Computed values

Q: What does DFT-r2SCAN give for Sr2CaRh2 (space group Immm)?
A: The occupation n_4d per Rh atom is 9.0 and the occupied Rh 4d band center relative to the Fermi level is -1.49 eV.

Q: What does DFT-r2SCAN give for Nb4 Zn1 (space group Fmmm)?
A: The occupation n_4d per Nb atom is 4.3, the occupied Nb 4d band center relative to the Fermi level is -1.76 eV, the occupation n_3d per Zn atom is 9.9 and the occupied Zn 3d band center relative to the Fermi level is -7.34 eV.

Q: What does DFT-r2SCAN give for Ba4Au3Sn (space group Pmm2)?
A: The occupation n_5p per Sn atom is 3.9 and the occupied Sn 5p band center relative to the Fermi level is -1.33 eV.

Q: What does DFT-r2SCAN give for Au2 Co1 La6 (space group P21/c)?
A: The occupation n_5d per La atom is 2.2, the occupied La 5d band center relative to the Fermi level is -1.43 eV, the occupation n_4f per La atom is 0.1, the occupied La 4f band center relative to the Fermi level is -1.45 eV, the occupation n_3d per Co atom is 7.9 and the occupied Co 3d band center relative to the Fermi level is -2.01 eV.

Q: What does DFT-r2SCAN give for trigonal HoH3?
A: The occupation n_5d per Ho atom is 2.0, the occupied Ho 5d band center relative to the Fermi level is -3.88 eV, the occupation n_1s per H atom is 1.2 and the occupied H 1s band center relative to the Fermi level is -4.17 eV.

Task: estimate the r2SCAN+rVV10 result for Au1 Pb2 S5 U1 (space group Cmc21).
Answer: occupation n_5f per U atom 2.8, band center ε_5f − E_VBM of occupied U states -1.33 eV, occupation n_3p per S atom 4.5 and band center ε_3p − E_VBM of occupied S states -2.91 eV

Q: What does DFT-r2SCAN give for Ba2 C4 N4 O4 (space group P-1)?
A: The occupation n_5p per Ba atom is 6.0, the band center ε_5p − E_VBM of occupied Ba states is -10.63 eV, the occupation n_2p per C atom is 1.8, the band center ε_2p − E_VBM of occupied C states is -5.53 eV, the occupation n_2p per O atom is 4.9 and the band center ε_2p − E_VBM of occupied O states is -3.08 eV.

Task: estimate the DFT-r2SCAN result for YZn2Al (space group Cmcm).
Answer: occupation n_4d per Y atom 2.4, occupied Y 4d band center relative to the Fermi level -1.90 eV, occupation n_3d per Zn atom 9.9, occupied Zn 3d band center relative to the Fermi level -7.51 eV, occupation n_3p per Al atom 3.1 and occupied Al 3p band center relative to the Fermi level -2.71 eV